First-principles data

| compound | symmetry | case | theory | result | measured |
|---|---|---|---|---|---|
| TaSI2 | #12 | - | HSE06+D3 | calculated E_gap 1.20 eV | - |
| KMoO2(PO4) | Fddd | - | DFT-r2SCAN | heat of formation -2.32 eV/atom | - |
| CN on Si(111) at −2.3% strain | - | - | Our DFT code (r²SCAN) | ionization potential (IP) 8.95 eV; electron affinity 8.46 eV | - |
| NaHf4Os3Au2 | #123 | - | DFT-r2SCAN | crystal density 15.38 g/cm3; ΔE vs. competing phases 48 meV atom⁻¹; crystal binding energy relative to isolated atoms 6.38 eV/atom; density of states at the Fermi level 0.32 per eV per atom | - |
| LuHSe | #129 | - | DFT-HSE06 | calculated smallest direct band-gap energy Eg,dir 0.90 eV | - |
| ScNi3Ru3P4 | #6 | - | DFT-r2SCAN | cell volume per atom 12.8 Å3/atom | - |
| Zr3Mo2Ga3B | P63/mcm | - | DFT-r2SCAN | crystal density 7.76 g/cm3; ΔE vs. competing phases 38 meV atom⁻¹; crystal binding energy relative to isolated atoms 5.37 eV/atom; density of states at the Fermi level 0.53 per eV per atom | - |
| RuAl3 | #136 | - | DFT-r2SCAN | magnetic moment 0.00 μ_B/atom | - |
| La3AsS3 | #161 | - | DFT-HSE06 | calculated E_gap 1.43 eV | - |
| spinel Y2CdSe4 | #227 | hydrogen in an interstitial position (H_i) | the study of a defect (r²SCAN+rVV10, against HSE06's band edges) | ΔEf of the defect at midgap under optimal growth conditions for its formation 1.22 eV | - |
| rutile MgF2 | #136 | - | DFT-r2SCAN | Debye average elastic wave velocity (vm) 4.56 km s⁻¹; longitudinal sound velocity along the fastest direction 8.34 km s⁻¹; minimum sound velocity over all directions 2.76 km s⁻¹; polycrystalline acoustic impedance 23.8 MRayl; Cahill minimum thermal conductivity κ_min at 300 K 1.39 W m⁻¹ K⁻¹ | - |
| MOS structure (gate HfN, dielectric 2.5 nm HfO2, IL 0.5 nm SiO2) with 2 W at the contact plane, 3 C at the O plane and another 1 C at the second plane | - | - | Tsu-Esaki tunnelling with the PBEsol/HSE06 barrier and PBEsol band mass | log₁₀(J_gate) -5.59 A/cm² | - |
| Ge: the Ge(001) surface with 1 O, 2 P and 2 H added, structure 62f23c | - | - | Our DFT code (PBEsol) | total energy change from the initial state -2.52 eV | - |
| LiHCO3 | #5 | - | DFT-r2SCAN | magnetic moment 0.00 μ_B/atom | - |
| Y2MgOs | #225 | - | r²SCAN+rVV10 | crystal density 7.44 g/cm3; ΔE vs. competing phases 72 meV atom⁻¹; crystal binding energy relative to isolated atoms 4.90 eV/atom; density of states at the Fermi level 0.58 per eV per atom | - |
| LaRh3Al2 | #191 | - | DFT-r2SCAN | crystal density 7.97 g/cm3; ΔE vs. competing phases 94 meV atom⁻¹; crystal binding energy relative to isolated atoms 5.53 eV/atom; density of states at the Fermi level 0.52 per eV per atom | - |
| half-Heusler HfNiSn | #216 | compare: mixture | BEEF-vdW | BEEF-vdW formation energy -0.563 eV/atom; BEEF-vdW ensemble standard deviation of the formation energy 0.109 eV/atom; ensemble error estimate for the energy with respect to the mixture of competing phases 71 meV atom⁻¹; ensemble probability of stability against decomposition into its competing phases 94 % | - |
| ZnB2O4 | #148 | - | DFT-r2SCAN | crystal density 4.25 g/cm3; crystal binding energy relative to isolated atoms 5.87 eV/atom | ZnB2O4 (phase not stated): density 4.2 g/cm³ (single crystal) |
| benitoite-type BaTiGe3O9 | - | - | DFT-r2SCAN | crystal density 4.42 g/cm3; ΔE vs. competing phases 17 meV atom⁻¹; crystal binding energy relative to isolated atoms 5.54 eV/atom | - |
| Cd4BeTe5 | #44 | - | DFT-r2SCAN | heat of formation -0.52 eV/atom | - |
| KBiCo2O6 | C2/m | no spin | DFT-r2SCAN | cell volume per atom 14.9 Å3/atom | - |
| CsNi2Cu2Se2 | #65 | (010) surface, another cut, no spin | DFT-PBE | surface energy 0.47 J m⁻² | - |
| Ga2O3:N ([N] = 10^17 cm⁻³, growth temperature 900 °C, anion share 1) | - | - | VASP (PBEsol) | acceptor level EA 0.902 eV | - |
| AgGaP2S6 | C2 | (001) surface | HSE06, with the vacuum from r²SCAN+rVV10 | ionisation energy calculated with HSE06 6.35 eV; depth of the HSE06 conduction band minimum below the vacuum level 4.45 eV | - |